Computed values

Compound  Space group  Case  Method  Heat of solution of Mo on Hf's site [eV]  Heat of solution of Mo on Hf's site at saturation [eV]  Change of volume by one atom of Mo on Hf's site [Å³]
trigonal HfZr$_{2}$N$_{3}$ (hafnium zirconium nitride)  #164  dilute Mo solute  PBEsol  0.17  0.48  -3.0